Computed values

## Au1 Ga3 Zr2 (Cm)
DFT-r2SCAN results
DOS at EF: 0.39 per eV per atom

## Al1 Ni4 Zn1 Zr2 (P-3m1)
DFT-r2SCAN results
DOS at EF: 0.71 per eV per atom

## Hf1 Rh5 Si1 (P4/mmm)
DFT-r2SCAN results
DOS at EF: 0.64 per eV per atom

## Mg4In4Sn (I4/mmm)
DFT-r2SCAN results
DOS at EF: 0.36 per eV per atom

## Ag1 Cr2 Pd9 (P4/mmm)
DFT-r2SCAN results
DOS at EF: 1.35 per eV per atom

## La2Ta3Si4 (P21/c)
DFT-r2SCAN results
DOS at EF: 0.50 per eV per atom

## C1 Nb3 Se3 (P2_1/m)
DFT-r2SCAN results
DOS at EF: 0.34 per eV per atom

## Al2 Pd4 Sc1 Y1 (P-6m2)
DFT-r2SCAN results
DOS at EF: 0.57 per eV per atom